InGaZnO4 (amorphous), Ga atom (bonded to 4 O; 3.34 Å from the defect) at interstitial H (charge -1; as H on metal; nearest metals In at 1.9 Å, In at 2.0 Å, Ga at 3.2 Å, Ga at 3.3 Å and Ga at 3.4 Å)
functional: LAK on r2SCAN geometries
remark: such values missed their lab check; a learned potential made the glass; usually not the lowest form at this charge; includes a lasting rearrangement of the glass
⁷¹Ga NMR quadrupolar coupling parameter C_Q: 20.3 MHz